## MnVO3-II
r²SCAN+U results
calculated bandgap: 0.42 eV

## Ca2Sn3O8 (space group #12)
r²SCAN results
formation enthalpy: -2.34 eV per atom